Simulation summary

Task: estimate the r2SCAN+rVV10 result for the neutral P vacancy (VP) in CoPTe (space group Pmn21) (24-atom supercell, referenced to the pure elements) (remark: doubtful: it includes the strain energy of another functional's geometry).
Answer: defect formation energy 2.5 eV

Task: estimate the vdW-DF3-opt1 result for the neutral Sr vacancy (VSr) in SnHgSr (space group Cmc21) (24-atom supercell, referenced to the pure elements) (remark: doubtful: it includes the strain energy of another functional's geometry).
Answer: defect formation energy 2.5 eV